## IrSnO$_4$ (I4$_1$md)
PBEsol results
remark: doubtful
average DOS within approximately ±0.4 eV of the Fermi level: 0.408 states/eV per atom

## LiCo3Fe3SiGe3 (R3m)
PBE results
average DOS within approximately ±0.4 eV of the Fermi level: 0.804 states/eV per atom
spin polarization P close to the Fermi level: -37.73 %
highest spin moment of any atom: 1.863 μB
mixing enthalpy with respect to R3m LiCo$_3$Fe$_3$Ge$_4$ and R3m LiCo$_3$Fe$_3$Si$_4$: -3.53 meV/atom

## ordered PtS$_{0.5}$Se$_{1.5}$ (P3m1), iodine-for-selenium substitution (site 3 of 3), 16.7% I doping
LDA results
average DOS within approximately ±0.4 eV of the Fermi level: 0.360 states/eV per atom

## NiCo$_2$Si$_6$ (P$\bar{3}$m1)
PBEsol results
average DOS within approximately ±0.4 eV of the Fermi level: 0.240 states/eV per atom

## CuPt-type GaAs$_{0.5}$Sb$_{0.5}$
PBE results
average DOS within approximately ±0.4 eV of the Fermi level: 0.029 states/eV per atom

## palladium diselenide (PdSe$_2$) (Pa$\bar{3}$), phosphorus-for-selenium substitution, 1 of 16 replaced
PBE results
average DOS within approximately ±0.4 eV of the Fermi level: 0.557 states/eV per atom

## Al$_4$CuRu (I422), neutral aluminum vacancy, cell size N$_{atoms}$ = 24
vdW-DF-cx results
average DOS within approximately ±0.4 eV of the Fermi level: 0.464 states/eV per atom

## cerium dialuminide (CeAl$_2$) (Fd$\bar{3}$m), zirconium-for-cerium substitution, 25% Zr doping
PBEsol results
average DOS within approximately ±0.4 eV of the Fermi level: 1.583 states/eV per atom
spin polarization P close to the Fermi level: 36.20 %
net magnetic moment of the simulation cell (spin only): 2.192 μB
highest spin moment of any atom: 0.587 μB

## WNbS$_3$Se, neutral tungsten vacancy in a sheet, cell size N$_{atoms}$ = 36
GFN1-xTB (tight binding) results
average DOS within approximately ±0.4 eV of the Fermi level: 0.544 states/eV per atom

## SrPtAs (P63/mmc)
r2SCAN results
remark: doubtful
average DOS within approximately ±0.4 eV of the Fermi level: 0.450 states/eV per atom

## Nb$_3$Ta$_2$Ti$_3$C$_4$ (P3m1), chlorine-for-carbon substitution (site 1 of 4), 8.33% Cl doping
PBEsol results
average DOS within approximately ±0.4 eV of the Fermi level: 0.644 states/eV per atom

## Ni3Zn2Al (P4/mmm), neutral Ni vacancy (14-fold site), 24-atom cell
LDA results
average DOS within approximately ±0.4 eV of the Fermi level: 0.468 states/eV per atom